Computed values

La₂Rh₄AgSb₃ [P4̄m2], neutral La on the Rh site (site 2 of 3), 30-atom host supercell, chemical potentials taken from the elemental phases | PBEsol | ΔEf 1.7 eV
Mg₂CdZn₂O₅ [C2], neutral missing O atom (next to 2 Mg and 2 Zn), 30-atom host supercell, chemical potentials taken from the elemental phases | r2SCAN+D3(BJ)-ATM | ΔEf 5.2 eV
Sc₂CoSi₂ [C2/m], neutral missing Sc atom (10-fold site), 30-atom host supercell, chemical potentials taken from the elemental phases | r2SCAN | ΔEf 3.7 eV
AgCu₂Al₂ [P4/mbm], neutral missing Cu atom, 40-atom host supercell, chemical potentials taken from the elemental phases | r2SCAN | ΔEf 0.4 eV
MgCd₆ZnS₈ [P4̄2m], neutral missing S atom (next to 3 Cd and 1 Mg), 32-atom host supercell, chemical potentials taken from the elemental phases | MACE-MPA-0 (machine-learned potential) | ΔEf 2.8 eV
MgMn₂Cl₆ [C2/m], neutral missing Mg atom, 36-atom host supercell, chemical potentials taken from the elemental phases | optB88-vdW (remark: not the ground state; doubtful: it includes the strain energy of another functional's geometry) | ΔEf 5.2 eV
V₃RuRh₄ [Amm2], neutral missing Ru atom, 32-atom host supercell, chemical potentials taken from the elemental phases | r2SCAN+rVV10 (remark: doubtful: the cells may be in different spin or electronic states, so their differences needn't come from the stated change) | ΔEf 1.9 eV
K₃BiAs₆Se₁₂ [P3̄], neutral missing As atom, 44-atom host supercell, chemical potentials taken from the elemental phases | PBEsol | ΔEf 1.5 eV